a vacant O site with 2 N occupying 2 adjacent O sites, near the amorphous HfO2/amorphous In2O3 interface (5.4 Å into the amorphous HfO2 from interface 1) was studied in DFT (r2SCAN) (remark: one site in one model; one charge is only metastable; involves a charge at which two N have bonded as N2 or its anion; the defect moves or rebonds away from this site; includes a wider rearrangement of the stack; an unsure charge correction; the same calculation in HSE06 missed its lab check), where its (+6/+5) charge transition level above the a-In2O3 VBM equals 1.69 eV, its (+6/+4) charge transition level above the a-In2O3 VBM equals 1.47 eV and its (+5/+4) charge transition level above the a-In2O3 VBM equals 1.25 eV. Within r²SCAN-D4//ωB97X-D3(BJ), the reactant complex of the gas-phase oxidative addition Ir(hfac)(CO) + HI → IrH(hfac)I(CO) (singlet; hfac: hexafluoroacetylacetonate) (remark: not checked against measurements) is found to have an enthalpy minus the summed enthalpies of the isolated reactants, all at 298 K of -134.5 kJ mol⁻¹. Within r²SCAN ΔSCF on r²SCAN+rVV10 geometries, an I atom (in HISi; bonded to Si) of reacted SiH2I2 (split into H3IO2Si (with H2O2 from the slab, with no bond to the surface), H (on Ge) and I (on Ge)) on Ge(100)-(2×1), with one OH and one H on each dimer, and every OH on the same side of the row (coverage 0.78 per nm²) (remark: its lab check passed, but had no case like this; other products may be lower) is found to have an I 3d5/2 BE (vs. E_vac of the adsorbate-free surface, one-point calibration to experiment) of 624.86 eV. WCl5 on GaN(0001) with 75% of top Ga sites capped by NH2 and 25% by NH3 (coverage 0.95 per nm², intact) was studied in r²SCAN+rVV10 (remark: the slab has an unscreened polarization field; a bond of the surface opens), where its net atoms-in-molecules (Bader) charge on the adsorbate equals -0.48 e, its vacuum level shift upon adsorption equals 2.40 eV and its absolute value of the Hirshfeld magnetic moment on the adsorbate equals 1.02 μ_B. Within DFT (r2SCAN), the H–H complex (H_i–H_i) in AlAs (charge 0, nearly D2d symmetry, local vibrational mode: the 3rd highest of 3, mainly a rattling of the whole H2 molecule) is found to have a fraction of the mode's kinetic energy on one of the two H atoms of the defect of 0.48, a fractional contribution to the mode's kinetic energy from the defect's other hydrogen atom of 0.48 and an angle between ⟨100⟩ and the displacement of one of the two H atoms in the defect of 2 degrees. An ordered monolayer of the alkyne C6H10 (C-H* + R-C≡CH → C-CH=CHR*, R = butyl) on diamond(111) with each outermost C atom bearing one H (3.65 molecules per nm², 1 per cell) was studied in rev-vdW-DF2 (remark: not checked against measurements), where its ΔE_rxn per molecule (vs uncoated surface + gas, negative if favourable) equals -1.48 eV and its monolayer formation energy per unit area from the uncoated surface and the gas (negative if favourable) equals -5.4 eV/nm². Within r²SCAN + T-matrix and Boltzmann transport, Ir on Si's site in zinc-blende GeSi (F-43m) (ordered model, charge +1, no free-carrier scattering, 1e20 defects/cm³) (remark: this method missed its lab check on dopants that give free carriers; the real, disordered material conducts heat much less well) is found to have a mean rate of pure mass-difference scattering of phonons by defects at 0.5 THz of 0.053 ns⁻¹, a mean rate of pure mass-difference scattering of phonons by defects at 1 THz of 1.2 ns⁻¹, a mean rate of pure mass-difference scattering of phonons by defects at 1.5 THz of 13 ns⁻¹, a mean rate of pure mass-difference scattering of phonons by defects at 2 THz of 170 ns⁻¹, a mean rate of pure mass-difference scattering of phonons by defects at 3 THz of 56 ns⁻¹ and a mean rate of pure mass-difference scattering of phonons by defects at 4 THz of 38 ns⁻¹. The reaction AsH3(g) + Cl* → AsH2* + HCl(g) (exchange with a surface group; the molecule's H atom bonds to the surface group's Cl atom, and the rest of the molecule stays on the surface) at a surface In atom on InP (110) surface, otherwise clean (a neighbouring P bears H, 1.47 nm² cell) was studied in transition-state theory on rev-vdW-DF2//r²SCAN+rVV10 (remark: not checked against measurements; the barrier may be largely the molecule's release from another site; the products lie above the transition state; the saddle may be that of another motion), where its log10 of the reaction rate per free site in s⁻¹ from the gas at 1 Torr and 400 °C equals -0.5, its log10 of the reaction rate per free site in s⁻¹ from the gas at 1 Torr and 550 °C equals 0.2, its log10 of the reaction rate per free site in s⁻¹ from the gas at 1 Torr and 700 °C equals 0.7, its log10 k_ads→TS (k in s⁻¹) at 400 °C equals 5.1, its log10 k_ads→TS (k in s⁻¹) at 550 °C equals 6.5 and its log10 k_ads→TS (k in s⁻¹) at 700 °C equals 7.6. Within r²SCAN with semicore states, an O atom (bonded to 3 Ga at 1.84 to 2.01 Å) in amorphous Ga-Zn-O with Ga:Zn = 1:1 (defect-free, quenched sample 4) (remark: such values missed their lab check; a learned potential made the glass) is found to have an electric quadrupole coupling constant C_Q of the O-17 nucleus of 5.10 MHz. Within transition-state theory on r²SCAN+rVV10, the reaction Ti-O + H2 → Ti-H + H-O of one molecule with one Ti-O bond in SrTiO3 glass (at one 1.84 Å bond picked for a low product, with the attacked Ti bonded to 5 O, and the leaving O to 1 Ti and 4 Sr at angles of 89°, 95°, 105° and 159° to the bond) (remark: not checked against measurements; a learned potential made the glass; other bonds change too; reducing the cations instead may be far more favourable; includes the molecule's move from another atom, where it may react more easily; the attacked bond doesn't fully break; no tunnelling or back reaction) is found to have a base-10 logarithm of the ZPE-inclusive rate prefactor in s⁻¹ at 25 °C of 13.4, a base-10 logarithm of the ZPE-inclusive rate prefactor in s⁻¹ at 400 °C of 13.0 and a base-10 logarithm of the ZPE-inclusive rate prefactor in s⁻¹ at 900 °C of 12.8. A C atom (bonded to 3 H and C; 2.1 Å above the adsorbate-free surface's top heavy atom; one of 2 alike) of intact adsorbed SiH3(NiPr2) on clean m-HfO2(-111) (coverage 0.76 per nm²) was studied in PBEsol ΔSCF on r²SCAN+rVV10 geometries (remark: its lab check passed, but had no case like this; at best metastable, as a reacted form is lower), where its C 1s BE (vs. E_vac of the adsorbate-free surface, one-point calibration to experiment) equals 289.95 eV. An O atom (bonded to 2 In and 1 Ga; 2.91 Å from the defect) at an O vacancy holding one H (charge +1; as H on metal; the missing O was bonded to 1 In and 2 Ga; nearest metals Ga at 1.9 Å, Ga at 1.9 Å, In at 2.4 Å, In at 3.4 Å and Ga at 3.5 Å) in amorphous In-Ga-O with In:Ga = 1:1 was studied in DFT (r2SCAN) (remark: not checked against measurements; a learned potential made the glass; without the cell's charged background, about 0.2 eV higher per unit of positive charge; with the core hole its sign may differ), where its initial-state contribution to the O 1s binding energy shift from the average over O atoms in the defect-free film equals 0.21 eV and its ΔE_B(O 1s, initial state) with respect to the same site in the defect-free cell equals 0.20 eV. One H2O molecule in MgSiO3 glass (at one cell's bottleneck, in a ring of 2 Mg, 5 Si and 7 O atoms, centred 1.75 Å from the nearest atom of the undisturbed glass, closest contact H to O 1.85 Å) was studied in transition-state theory on r²SCAN+rVV10 (remark: not checked against measurements; a learned potential made the glass; may hold only below about 10^-10 Pa; for the intact gas, which may also react with the glass; one of the path's saddles is unconfirmed, so the barrier may be too low; a lower path may be missing; uncertain by an order of magnitude or more; a real film may be far more permeable), where its log₁₀[P/(mol m⁻¹ s⁻¹ Pa⁻¹)] (that cell, dilute gas, 25 °C) equals -37.7. Within RPBE on r²SCAN geometries, vacancy-assisted Mn migration in Ti3SiC2 (#194) (on Si's site, paired with a vacancy of Si) is found to have a magnetic moment of Mn in the lowest-energy state of 3.03 μ_B. Within hybrid DFT (HSE06), the Be–Li complex (Be_Al–Li_Al) in AlN (charge -1, spin 1, about C1 symmetry, nucleus: Al with 4 N at 1.87 to 1.91 Å, 4.58 Å from the atom with the most spin) is found to have an aluminum-27 nuclear quadrupole coupling eQV_zz/h of 5.39 MHz, a η_Q of 0.44, an integrated spin magnetization in the atom's Voronoi volume of -0.003 electrons, a PAW-sphere s spin population of the atom of -0.003 electrons, a p contribution to the site's PAW-sphere spin magnetisation of -0.005 electrons and a d-orbital spin population in the atom's PAW sphere of 0.003 electrons. Within hybrid DFT (HSE06), O vacancy with added F near the amorphous Hf0.5Zr0.5O2/amorphous SiO2 interface (1.2 Å into the amorphous Hf0.5Zr0.5O2 from interface 1) (remark: one site in one model; a nearby site is lower; a lower state of another sort isn't counted; a lower structure may be missing; not checked against measurements) is found to have an E_b(F) at E_F = E_V of a-Hf0.5Zr0.5O2 (vs. free F atom, E_b > 0 means bound) of 2.63 eV and an energy released on binding a free F atom, with the Fermi level at mid-gap of amorphous Hf0.5Zr0.5O2 of 5.29 eV. An Y-on-Zn substitution (Y_Zn) in MgZnSe2 (#115) (an ordered alloy) was studied in r²SCAN+rVV10 with HSE06 band edges (remark: this method missed its lab check), where its highest thermodynamically stable charge state equals 1 e and its lowest thermodynamically stable charge state equals 0.00 e. Within DFT (LDA), a rocksalt SrO/BaO (111) superlattice (3 and 1 cation planes in turn, stress-free, space group R-3m) (remark: not checked against measurements) is found to have a calculated electronic band gap of 2.60 eV. The W–vacancy complex (W_Hf–v_O) in HfZrO4 (#7) (polar orthorhombic phase, Hf and Zr in alternate (001) planes, charge +1, spin 1/2, on the O site with 2 Hf and 2 Zr at a mean 2.19 Å, about C1 symmetry, nucleus: Zr with 7 O at 2.02 to 2.27 Å, 3.44 Å from the atom with the most spin) was studied in PBEsol on HSE06 geometries, where its integrated spin magnetization in the atom's Voronoi volume equals 0.013 electrons. Within r²SCAN-D4/SMD//B3LYP-D4, acid hydrolysis of the Sc–O bond in the Sc2O3 cluster model Sc(OH)F(H2O)-OSc(OH)2(H2O) by aqueous H3O⁺ (3 further explicit waters, etchant at 1 mol/L, hydrolysis) (remark: this method missed its lab check; includes the metal's uptake of water; the metal may hold too few waters; forms with a further bridge, which can be much lower, were left out) is found to have a G_rel of the reactant complex (RC) at 25 °C, with the infinitely separated reactants set to zero of -121.0 kJ mol⁻¹, a Gibbs free energy of activation for Sc–O bond cleavage at 25 °C relative to the separated reactants of -80.9 kJ mol⁻¹ and a Gibbs energy ΔG of the post-reactive complex relative to the reactants at infinite separation (25 °C) of -91.0 kJ mol⁻¹. Within r²SCAN+rVV10, the reaction O-Si(OEt)3* + N2H4 → O-Si(OEt)2(NHNH2)* + EtOH (co-reactant's ligand exchange; following O-H* + Si(OEt)4 → O-Si(OEt)3* + EtOH; the grafted Si is bonded to one O of the surface) on OH-terminated α-cristobalite SiO2(101) with 4.9 OH nm⁻² as single silanols (1.63 nm² cell) is found to have a TS bond length of the new Si-N bond of 1.85 Å, a H-O distance at the transition state (a bond that the reaction forms, shorter of two) of 1.04 Å, a H-O distance at the transition state (a bond that the reaction forms, longer of two) of 1.33 Å, a TS bond length of the scissile N-H bond of 1.19 Å, a TS bond length of the scissile O-H bond of 1.48 Å and a TS bond length of the scissile Si-O bond of 2.12 Å. Within ωB97X-D3(BJ), the product complex of the gas-phase silylation Mo(CH2CHCH2)Cp(CO)2 + SiH2Cl2 → Mo(SiHCl2)Cp(CO)2 + CH3CHCH2 (singlet) is found to have an entropy relative to the separated reactants at 298 K and 1 bar of -179.5 J/(mol K), a length of the extra carbon-silicon bond connecting the two reaction partners of 2.58 Å, a Mayer bond order for the additional inter-reactant C-Si bond of 0.14 and a Hirshfeld partial charge summed over the first reactant's atoms of 0.14 e. Within HSE06 ΔSCF, a Ga atom (bonded to 4 O at 1.85 to 1.92 Å; 2.8 Å from the defect's centre; 1.2 Å into the amorphous In3GaZn2O8 from the interface) at an O vacancy with added H (charge +1; 0.8 Å into the amorphous In3GaZn2O8 from the interface) in a stack of amorphous In3GaZn2O8 with an amorphous Al2O3 overlayer (remark: atoms' shifts narrowly missed their lab check; one small model of the interface) is found to have a ΔBE(Ga 2p) vs. the interior mean of defect-free amorphous In3GaZn2O8 of 0.83 eV. A free-standing 0.48 nm diameter [100] nanowire of Ni (Fm-3m) (6 atoms per repeat, 300 K, current along the wire) was studied in r²SCAN on rescaled PBEsol geometries (remark: not checked against measurements), where its conductance in the ballistic limit equals 3.00 G₀, its conductance per unit cross-section in the ballistic limit equals 1.28 ×10¹⁵ S/m², its ratio of ballistic conductance per cross-sectional area to that of the bulk equals 0.762, its conductivity relative to bulk at the same constant relaxation time equals 1.20 and its percentage of ballistic conductance carried by majority-spin electrons equals 50 %. Within RPBE//rev-vdW-DF2, the formation of Ru(CH2CHCHCH2)(CO)2* and CO* from Ru(CH2CHCHCH2)(CO)3* on the (0001) facet of Ru already carrying 7.5 CO* per nm² (1.59 nm² cell) (remark: the saddle has no imaginary mode on a rigid slab; the top lies below the separated reactants or products) is found to have an energy of the activated complex relative to the reactant in the gas phase of 0.74 eV. Al(CH3CH(CH2)CH3)Cl2 adsorbed on Al-terminated D023-ZrAl3(110) was studied in detailed balance with unit sticking on rev-vdW-DF2 (remark: this method missed its lab check on binding energies), where its log10 of the desorption rate constant in s⁻¹ at 200 °C equals -3.7, its log10 of the desorption rate constant in s⁻¹ at 300 °C equals 0.1 and its log10 of the desorption rate constant in s⁻¹ at 400 °C equals 2.7. Within HSE06 on r²SCAN geometries, an O atom (bonded to 1 In and 3 Zn; 2.40 Å from the defect) at an O vacancy (charge 0; the missing O was bonded to 2 In and 2 Zn; nearest metals In at 1.4 Å, Zn at 1.7 Å, In at 2.6 Å, Zn at 2.7 Å and Zn at 3.0 Å) in amorphous In-Zn-O with In:Zn = 1:1 (remark: such values missed their lab check; a learned potential made the glass; it may ionize in a larger cell) is found to have an electric quadrupole coupling constant C_Q of the O-17 nucleus of 1.18 MHz. Within r²SCAN+rVV10, yttrium-doped HfO2, antipolar orthorhombic phase (Pbca), 12.5% of cation sites doped, 3.12% of oxygen sites vacant as compensation (clamped to the polar phase's (111) plane at 0% biaxial strain, in its own lowest orientation, one quasi-random Hf28Y4O62 cell) is found to have a volume per cation of 33.68 Å^3 and a mean in-plane stress (tensile positive) of -0.8 GPa. [Y(C2H7O7P2)(H2O)6]²⁺ in aqueous solution (square antiprismatic, singlet, ligand bound by 2 phosphoryl O, protonated at alcohol O and phosphoryl O ×3; ligand, in any protonation state: 1-hydroxyethane-1,1-diphosphonate) was studied in B3LYP-D4/C-PCM with no outer waters, where its r_min(Y–O_phosphoryl) equals 2.276 Å, its longest yttrium–phosphoryl O bond length equals 2.341 Å, its minimum Y–O(H2O) bond distance equals 2.418 Å and its longest Y–O(aqua) distance equals 2.426 Å. A free-standing (010) slab, 0.39 nm thick, of Cu3Al (#59) (with the a axis shorter than b, 3 atomic layers, both faces Al/Cu-terminated) was studied in RPBE on rescaled r²SCAN geometries, where its N(E_F) equals 0.453 states/(eV atom). Within LC-ωPBE-D3(BJ)/SMD//B3LYP-D4, the aqueous cleavage of the Si-H bond of Si-H on the dimer of a nine-atom cage cut from Si(100) and capped with H (a cluster model of silicon) by F⁻ (3 further explicit waters, etchant at 1 mol/L, associative path) (remark: this method missed its lab check; the change with temperature is unreliable) is found to have a base-10 logarithm of the per-bond Eyring rate in s⁻¹ at 80 °C and an etchant concentration of 1 mol L⁻¹ of -10.5. An In atom (bonded to 6 O; 3.34 Å from the defect) at an O vacancy (charge +2; the missing O was bonded to 1 In and 2 Ga; nearest metals Ga at 2.1 Å, Ga at 2.2 Å, In at 2.9 Å, In at 3.3 Å and Ga at 3.4 Å) in amorphous In-Ga-O with In:Ga = 1:2 was studied in DFT (r2SCAN) (remark: such values missed their lab check, which had only other elements; a learned potential made the glass), where its ¹¹⁵In C_Q equals -285 MHz and its asymmetry parameter η of the electric field gradient tensor equals 0.83.